First-principles data

When UNi4Al (F-43m) (+1% biaxial strain in the (001) plane) is calculated with MACE-MPA-0 (machine-learned potential) (remark: without LO-TO splitting), the highest Γ-point phonon frequency is 331 1/cm.

We ran DFT-PBEsol on CaLiBi (P4/nmm) (remark: without LO-TO splitting) and found that its highest Γ-point phonon frequency is 356 1/cm.

We ran PET-OMat-S (machine-learned potential) on Sr₂CoB₂O₆ (No. 12) (remark: without LO-TO splitting) and found that its highest Γ-point phonon frequency is 1217 1/cm.

When Mg2Al2S3Te2 (P-3m1) is calculated with BEEF-vdW (remark: without LO-TO splitting), the highest Γ-point phonon frequency is 547 1/cm.

We ran MACE-MPA-0 (machine-learned potential) on ordered MgSn₀.₅Ge₀.₅P₂ (No. 82) (remark: without LO-TO splitting) and found that its highest Γ-point phonon frequency is 345 1/cm.

When SrCu₃Al₂ (No. 191) is calculated with DFT-PBEsol (remark: without LO-TO splitting), the highest Γ-point phonon frequency is 316 1/cm.

We ran SevenNet-0 (machine-learned potential) on Al₇P₅Sb₂ (No. 160) (remark: without LO-TO splitting) and found that its highest Γ-point phonon frequency is 421 1/cm.

We ran PET-OMat-S (machine-learned potential) on YAu5Al2 (I4/mmm) (remark: without LO-TO splitting) and found that its highest Γ-point phonon frequency is 235 1/cm.